Calculated properties

MnTlKCl4 (P21/m); r2SCAN+U+rVV10; hole effective mass at 4 degrees from the crystallographic c direction: 7.0 m0; hole eff. mass (b direction): 18 m0; mh at 4° to the (100) plane normal: 34 m0
NiSrSi (P21/c); r2SCAN; ε2^inter(0.5 eV): 40; ε2^inter(0.75 eV): 33; ε2^inter(1 eV): 30; ε2^inter(1.25 eV): 21; ε2^inter(1.5 eV): 18; ε2^inter(2 eV): 12